Q: What does r2SCAN+rVV10 give for the (102) facet of LaPd₂Al₂ [P4/nmm, tetragonal]?
A: The surface energy σ is 1.52 J/m^2.

Task: estimate the DFT (r2SCAN) result for the (110) facet of Sr₂Ag₂Al [Immm, orthorhombic].
Answer: surface energy σ 0.62 J/m^2

Task: estimate the r2SCAN+rVV10 result for the (114) surface of CdI2 [I-42d].
Answer: surface energy σ 0.31 J/m^2

Q: What does DFT (r2SCAN) give for the (101) facet of RbNa₃Li₁₂Ge₄O₁₆ [I4/m, tetragonal] (remark: may be polar)?
A: The surface energy σ is 0.81 J/m^2.

Q: What does DFT (r2SCAN) give for the (10-12) surface of Hf5Sb3 [P63/mcm]?
A: The surface energy σ is 1.10 J/m^2.

Task: estimate the r2SCAN+rVV10 result for the (10-10) facet of Rb₂PtC₂ [P-3m1, trigonal].
Answer: surface energy σ 0.33 J/m^2

Task: estimate the r2SCAN+rVV10 result for the (101) facet of KInSe₂ [I-42d, tetragonal].
Answer: surface energy σ 0.43 J/m^2

Q: What does DFT (r2SCAN) give for the (02-21) facet of Ti₆Ga₂N [P-3m1, trigonal]?
A: The surface energy σ is 2.06 J/m^2.